Calculated properties

crystal  space group  theory  hole density-of-states effective mass [mₑ]  N_v at 300 K [per cm³]  E(VB) − E(VB−1) [eV]
ZrTiS4  C2/m, monoclinic  r²SCAN+rVV10  2.7  1.1e+20  0.01